First-principles data

| Compound | Space group | Case | Method | Work function φ [eV] |
|---|---|---|---|---|
| V₃B₂(201) | P4/mbm, no. 127 | - | r2SCAN | 4.52 |
| RbAu₂Ga(001) | Pmna, no. 53 | - | r2SCAN | 2.86 |
| Hf2TiNbN4 | R-3m | (01-18) surface | r2SCAN | 2.37 |
| YCo₂B₂(105) | I4/mmm, no. 139 | without spin polarization | PBEsol | 3.38 |